DFT results

hydroxylated monoclinic HfO₂(001) surface (7.6 bridging OH/nm²), Sn atom (in C8H25N4Sn; bonded to 4 N, and to 2 O of the surface) of reacted Sn(NMe2)4 (turned into C8H25N4Sn (with H from the slab, on Hf and O)), adsorption density 0.95 nm⁻² | HSE06 ΔSCF on r²SCAN+rVV10 geometries (remark: its lab check passed, but had no case like this; its calibration, in a metal, may not carry over; other products may be lower) | core-level Sn 3d5/2 binding energy (from the vacuum level of the adsorbate-free surface, calibrated to one measured line) 491.80 eV
amorphous InGaZnO₄ surface at a coverage of 6.9 OH per nm², Sn atom (in C2H7O3Sn; bonded to 3 O, and to 2 O of the surface) of the adsorbed product of the step O-Sn(OMe)3* + H2O → O-Sn(OH)(OMe)2* + MeOH (earlier: Sn(OMe)4 monomer binds at O-H and loses OMe as MeOH), adsorption density 0.86 nm⁻² | PBEsol ΔSCF on r²SCAN+rVV10 geometries (remark: its lab check passed, but had no case like this; one small patch, and a learned potential made the glass; the surface is metastable, as it has a lower form; its calibration, in a metal, may not carry over; the product may have lower forms) | core-level Sn 3d5/2 binding energy (from the vacuum level of the adsorbate-free surface, calibrated to one measured line) 491.52 eV
a-Al₂O₃ on a-InGaZnO₄, added Sn atom (bonded to 6 O at 1.98 to 2.21 Å; 2.7 Å into the amorphous InGaZnO4 from the interface) at Sn on Ga's site with added H (charge +2; 2.0 Å into the amorphous InGaZnO4 from the interface) in a stack | r²SCAN ΔSCF on HSE06 geometries (remark: atoms' shifts narrowly missed their lab check; one small model of the interface; includes a wider rearrangement of the stack) | core-level Sn 3d5/2 binding energy (from the valence band maximum of amorphous InGaZnO4, calibrated to one measured line) 485.13 eV